r²SCAN-D4/SMD//B3LYP-D4 predicts that the aqueous cleavage of the Si-O bond of SiF-O at a corner of the cage Si4O6, whose other corners bear H (a cluster model of SiO2) by OH⁻ (3 further explicit waters, etchant at 1 mol/L, associative path) (remark: this method missed its lab check) has a Gibbs energy of the reactant complex relative to the separated reactants (25 °C) of 34.9 kJ/mol, a Gibbs energy of the first transition state relative to the separated reactants (Si-O forms and H transfer, 25 °C) of 36.6 kJ/mol, a Gibbs energy of the intermediate relative to the separated reactants (adduct, 25 °C) of -66.8 kJ/mol, a Gibbs energy of the second transition state relative to the separated reactants (Si-O breaks, 25 °C) of -64.1 kJ/mol and a Gibbs energy of the product complex relative to the separated reactants (25 °C) of -128.4 kJ/mol.
PBEsol on r²SCAN geometries predicts that Ru on Ti's site in amorphous Ti42C17N41 (mean over sites) (remark: not checked against measurements; a learned potential made the glass) has a substitution energy (against bulk Ru and bulk Ti) of 3.75 eV.
r²SCAN+rVV10 gives antipolar orthorhombic (Pbca) HfO2 with Ba on 3.12% of the cation sites and compensating vacancies on 1.56% of the O sites (clamped to the polar phase's (111) plane at -2% biaxial strain, in its own lowest orientation, one quasi-random Hf31BaO63 cell) a volume per cation site of 32.59 Å³ and a mean in-plane stress (positive if tensile) of -7.0 GPa.
DFT-r2SCAN predicts that an O atom (bonded to 1 In and 2 Ga; 3.23 Å from the defect) at an O vacancy holding two H (charge 0; as two H on metals; the missing O was bonded to 4 In; nearest metals In at 2.1 Å, In at 2.2 Å, In at 2.6 Å, In at 2.6 Å and In at 3.3 Å) in amorphous In-Ga-Zn-O (In:Ga:Zn = 4:2:3) (remark: not checked against measurements; a learned potential made the glass; with the core hole its sign may differ) has an initial-state O 1s binding-energy shift (relative to its element's mean in the defect-free film) of -0.30 eV and an initial-state O 1s binding-energy shift (relative to the same atom without the defect) of -0.26 eV.
ωB97M-V//r²SCAN+rVV10 gives the reaction SiH4(g) + Cl* → SiH3* + HCl(g) (exchange with a surface group; the two bonds swap partners) at a surface Ge atom next to Ge on (2×1) phase of Cl-covered Si(001) (2.36 nm² supercell) (remark: not checked against measurements; includes a rearrangement after desorption; other bonds change too) a desorption energy of the gaseous product of -0.07 eV.
CCSD(T)//ωB97X-D3(BJ) gives ion-pair dissociation of gaseous ScBr into Sc⁺ and Br⁻ by electron impact (remark: not checked against measurements; a ground state's spin is unsure) a thermochemical threshold energy at 0 K of 6.99 eV.
HISS gives N on O's site with added H near the interface of amorphous Al2O3 on amorphous InGaZnO4 (2.5 Å into the amorphous InGaZnO4 from interface 1) (remark: one site in one model; a metastable level in HSE06; the passivant doesn't stay bonded at the defect; its depth differs with its charge; the same calculation in HSE06 missed its lab check) a transition level above valence band of amorphous InGaZnO4 (+3/+2) of 2.12 eV and a transition level above valence band of amorphous InGaZnO4 (+2/+1) of 2.22 eV.
harmonic transition-state theory on rev-vdW-DF2 predicts that the reaction Ru(acac)2(CO)2* → Ru(acac)(CO)2* + acac* on Ru(0001) precovered with 1.3 acac per nm² (1.59 nm² cell, acac: acetylacetonate) (remark: this method missed its lab check on clean surfaces' barriers; the barrier may be too high, as the path starts above the reactants' lowest state; any barrier to entering the layer is left out; the saddle is mainly another motion than the bond's breaking; may be too fast, as any rise to the separated fragments isn't counted) has a log10 of the reaction probability per collision from the gas (300 °C, if the layer doesn't block it) of 0.0.
PBE0-D3(BJ)//ωB97X-D3(BJ) predicts that the reaction CH3CCl3(g) + e⁻ → CH3CCl2(g) + Cl⁻(g) (parent molecule: 1,1,1-trichloroethane) (remark: not checked against measurements) has a thermochemical threshold energy at 0 K of -0.52 eV.
HSE06 ΔSCF on r²SCAN+rVV10 geometries predicts that a C atom (in CH5InN; bonded to 3 H and In) of the adsorbed product of the step N-InMe2* + NH3 → N-InMe(NH2)* + CH4 (earlier: InMe3 binds at N-H and loses Me as CH4) on β-Si3N4(0001) surface with 6.0 NH2 and 6.0 NH groups per nm² (at a coverage of 0.67/nm²) (remark: its lab check passed, but had no case like this; the product may have lower forms) has a core-level C 1s binding energy (from the vacuum level of the adsorbate-free surface, calibrated to one measured line) of 287.78 eV.
HSE06 on r²SCAN geometries gives an In atom (bonded to 5 O; to 4 O without the defect; 2.86 Å from the defect) at interstitial H (charge -1; as a hydroxyl; nearest metals Ga at 2.3 Å, Ga at 2.8 Å, In at 2.9 Å, Zn at 2.9 Å and In at 3.3 Å) in amorphous In-Ga-Zn-O (In:Ga:Zn = 2:2:1) (remark: such values missed their lab check, which had only other elements; a learned potential made the glass; metals trap two of the electrons, and in HSE06 such forms are almost never as stable as charge +1; includes a lasting rearrangement of the glass) a quadrupole coupling C_Q of ¹¹⁵In of -226 MHz.
r²SCAN+rVV10 predicts that Pca2₁ ZrO2 with 9.38% Ca on cation sites, compensated by vacancies on 4.69% of O sites (cell and ions relaxed to zero stress, single Zr29Ca3O61 SQS cell, single-domain state, 1 along the long axis, 3 along P measured from the fluorite phase) (remark: not checked against measurements; the polar phase is strongly distorted) has a piezoelectric constant e31 of -0.39 C/m², a piezoelectric constant e32 of -1.03 C/m², a piezoelectric constant e15 of 0.06 C/m² and a piezoelectric constant e24 of 0.83 C/m².